Calculated properties

an Re atom dissolved interstitially in amorphous Ti₄₂C₁₇N₄₁ (atom relaxed after insertion at the largest voids, unweighted mean over sites) was studied in PBEsol on r²SCAN geometries (remark: the same calculation in r2SCAN missed its lab check; a learned potential made the glass; single hops understate the barrier to diffusion), where its lowest single-hop migration barrier equals 1.12 eV and its E_sol at the TS of the minimum-barrier hop (vs. bulk Re) equals 1.91 eV.
Within r2SCAN, an Rh atom dissolved interstitially in amorphous W₃₆Si₁₄N₅₀ (atom relaxed after insertion at the largest voids, unweighted mean over sites) (remark: this method missed its lab check; a learned potential made the glass; the glass settled further at some sites; single hops understate the barrier to diffusion) is found to have a lowest single-hop migration barrier of 1.02 eV and an E_sol at the TS of the minimum-barrier hop (vs. bulk Rh) of 1.46 eV.
an Al atom dissolved interstitially in amorphous Mo₂C (atom relaxed after insertion at the largest voids, unweighted mean over sites) was studied in PBEsol on r²SCAN geometries (remark: the same calculation in r2SCAN missed its lab check; a learned potential made the glass; some hops end in hardly any well; other atoms move most in some hops; single hops understate the barrier to diffusion), where its lowest single-hop migration barrier equals 1.66 eV and its E_sol at the TS of the minimum-barrier hop (vs. bulk Al) equals 2.50 eV.
an Zr atom dissolved interstitially in amorphous Ti₃₇Al₂₇C₃₆ (atom relaxed after insertion at the largest voids, unweighted mean over sites) was studied in RPBE on r²SCAN geometries (remark: the same calculation in r2SCAN missed its lab check; a learned potential made the glass; the glass settled further at some sites; single hops understate the barrier to diffusion), where its lowest single-hop migration barrier equals 1.37 eV and its E_sol at the TS of the minimum-barrier hop (vs. bulk Zr) equals 0.63 eV.
Within PBEsol on r²SCAN geometries, an Ti atom dissolved interstitially in amorphous Ru₈₀P₂₀ (atom relaxed after insertion at the largest voids, unweighted mean over sites) (remark: the same calculation in r2SCAN missed its lab check; a learned potential made the glass; other atoms move most in some hops; single hops understate the barrier to diffusion) is found to have a lowest single-hop migration barrier of 1.87 eV.
an Al atom dissolved interstitially in amorphous W₅₀Si₂₀N₃₀ (atom relaxed after insertion at the largest voids, unweighted mean over sites) was studied in PBEsol on r²SCAN geometries (remark: the same calculation in r2SCAN missed its lab check; a learned potential made the glass; the glass settled further at some sites; single hops understate the barrier to diffusion), where its lowest single-hop migration barrier equals 1.30 eV and its E_sol at the TS of the minimum-barrier hop (vs. bulk Al) equals 0.99 eV.
an K atom dissolved interstitially in amorphous Ti₃₇Al₂₇C₃₆ (atom relaxed after insertion at the largest voids, unweighted mean over sites) was studied in r2SCAN (remark: this method missed its lab check; a learned potential made the glass; the glass settled further at some sites; other atoms move most in some hops; some hops end in hardly any well; single hops understate the barrier to diffusion), where its lowest single-hop migration barrier equals 1.50 eV and its E_sol at the TS of the minimum-barrier hop (vs. bulk K) equals 4.40 eV.
Within RPBE on r²SCAN geometries, an extra Ru atom in amorphous Ta50Si20N30 (relaxed from the largest voids, mean over sites) (remark: the same calculation in r2SCAN missed its lab check; a learned potential made the glass; single hops understate the barrier to diffusion) is found to have a lowest single-hop migration barrier of 1.17 eV and an E_sol at the TS of the minimum-barrier hop (vs. bulk Ru) of 1.04 eV.
an Ti atom dissolved interstitially in amorphous Ru₃₇Ta₃₇N₂₆ (atom relaxed after insertion at the largest voids, unweighted mean over sites) was studied in r2SCAN (remark: this method missed its lab check; a learned potential made the glass; single hops understate the barrier to diffusion), where its lowest single-hop migration barrier equals 1.72 eV and its E_sol at the TS of the minimum-barrier hop (vs. bulk Ti) equals 0.80 eV.
an extra B atom in amorphous Ti42C17N41 (relaxed from the largest voids, mean over sites) was studied in RPBE on r²SCAN geometries (remark: the same calculation in r2SCAN missed its lab check; a learned potential made the glass; single hops understate the barrier to diffusion), where its lowest single-hop migration barrier equals 1.17 eV and its E_sol at the TS of the minimum-barrier hop (vs. bulk B) equals 1.10 eV.
an Hg atom dissolved interstitially in amorphous Pd₇₈Cu₆Si₁₆ (atom relaxed after insertion at the largest voids, unweighted mean over sites) was studied in PBEsol on r²SCAN geometries (remark: the same calculation in r2SCAN missed its lab check; a learned potential made the glass; single hops understate the barrier to diffusion), where its lowest single-hop migration barrier equals 0.80 eV.
Within PBEsol on r²SCAN geometries, an Ru atom dissolved interstitially in amorphous Cu₅₀Ta₅₀ (atom relaxed after insertion at the largest voids, unweighted mean over sites) (remark: the same calculation in r2SCAN missed its lab check; a learned potential made the glass; other atoms move most in some hops; single hops understate the barrier to diffusion) is found to have a lowest single-hop migration barrier of 1.04 eV.